Simulation summary

We ran MACE-MPA-0+D3(BJ) (machine-learned potential) on SSe₅Sn₃ (Cm, no. 8) and found that its formation energy is -0.43 eV/atom.